Computed values

According to HSE06 on r²SCAN geometries, an In atom (bonded to 5 O at 2.04 to 2.19 Å) in amorphous InGaZnO4 (pristine, quenched model 1) (remark: such values missed their lab check, which had only other elements; a learned potential made the glass) has a quadrupole coupling constant C_Q of ¹¹⁵In of 339 MHz.